Crystal, Symmetry, Method, Reflectivity (450 nm) [%], Reflectivity (550 nm) [%], Reflectivity (633 nm) [%], Reflectivity (650 nm) [%]
YMgNiPd intermetallic, F-43m, r2SCAN, 53, 58, 65, 66
PtAuAl4, P4/mmm, r2SCAN, 20, 83, 88, 89
Y3Mg4, I4/mmm, r2SCAN, 54, 57, 60, 60
titanium iron antimonide (Ti6FeSb2), P-62m, r2SCAN, 49, 50, 53, 54
hafnium palladium silicide (Hf2PdSi2), Immm, r2SCAN, 43, 45, 49, 50
Ta6WRu5 intermetallic, Immm, r2SCAN, 58, 55, 53, 53
Sr2IrIn3 intermetallic, P63/mmc, r2SCAN, 51, 54, 52, 52
Y2Pd2Sn intermetallic, C2/c, r2SCAN, 38, 54, 59, 59
HfTiMoCu intermetallic, F-43m, r2SCAN, 52, 58, 59, 60
lanthanum platinum indium germanide (La3PtIn3Ge2), P-62m, r2SCAN, 53, 51, 55, 54
La4Pd12Ga intermetallic, Im-3m, r2SCAN, 49, 47, 44, 44
ordered ScHf0.5Zr0.5, R3m, r2SCAN, 50, 53, 57, 58
Ni3Cu intermetallic, P4/mmm, r2SCAN, 65, 65, 70, 70
Sr2Au3Zn4In intermetallic, P-4m2, r2SCAN, 66, 72, 73, 73
VMnRh4Ga2 intermetallic, P4/mmm, r2SCAN, 49, 53, 53, 52
ScPt intermetallic, Cmcm, r2SCAN, 43, 58, 60, 60